DFT results

Task: estimate the ωB97X-D3(BJ) result for the gas-phase silylation reaction AlF3 + Si2Cl6 → Al(SiCl3)F2 + SiCl3F.
Answer: length of the reacting Al–F bond in the first reactant 1.64 angstrom, Mayer bond order of the reacting Al-F bond in the first reactant 1.15, Hirshfeld stockholder charge of the first reactant's aluminum atom 0.86 e, length of the reacting Si–Si bond in the second reactant 2.31 angstrom, Mayer bond order of the reacting Si–Si bond in the second reactant 0.90 and second reactant's Hirshfeld charge on the reaction-site silicon atom 0.24 e

Task: estimate the ωB97X-D3(BJ) result for the gas-phase ligand exchange AlHF2 + BH3 → AlH2F + BH2F.
Answer: length of the reacting Al–F bond in the first reactant 1.65 angstrom, Mayer bond order of the reacting Al-F bond in the first reactant 1.11, Hirshfeld stockholder charge of the first reactant's aluminum atom 0.72 e, bond distance d(B–H) (reactant 2, reacting bond) 1.20 angstrom, BO_Mayer(B–H) of the reacting bond in reactant 2 0.98 and Hirshfeld atomic charge q(B) in the second reactant 0.18 e

Q: What does ωB97X-D3(BJ) give for the ligand-exchange pathway from AlF3 + SiCl(CH3)3 to AlClF2 + SiF(CH3)3 in the gas phase?
A: The length of the reacting Al–F bond in the first reactant is 1.64 angstrom, the Mayer bond order of the reacting Al-F bond in the first reactant is 1.15, the Hirshfeld stockholder charge of the first reactant's aluminum atom is 0.86 e, the bond distance d(Si–Cl) (reactant 2, reacting bond) is 2.08 angstrom, the BO_Mayer(Si–Cl) of the reacting bond in reactant 2 is 1.09 and the Hirshfeld atomic charge q(Si) in the second reactant is 0.39 e.

Task: estimate the ωB97X-D3(BJ) result for the post-reactive complex for RuO(CH3)2F2 + Al(CH3)3 → RuO(CH3)3F + Al(CH3)2F (ligand exchange, gas phase) (singlet).
Answer: aluminum–fluorine distance for the bond that the reaction forms 1.76 angstrom and Mayer bond index of the Al-F bond that the reaction creates 0.71